Computed values

| Crystal | Symmetry | Case | Theory | Result |
|---|---|---|---|---|
| TiNb2CN2 | P-3m1 | - | r²SCAN+SOC | near-Fermi-level density of states (DOS, window half-width ≈ 0.2 eV) 0.440 states/eV per atom |
| thallium lead iodide (Tl2PbI4) | C2/m | - | r²SCAN | harmonic mean of the directional hole effective masses 0.457 mₑ |
| intermetallic BaCdPt2Al | I-4m2 | - | HSEsol | atomic volume 21.8 A^3/atom |
| chalcopyrite copper gallium ditelluride | - | -3% [110] uniaxial strain | PBEsol | atomic volume 26.4 A^3/atom |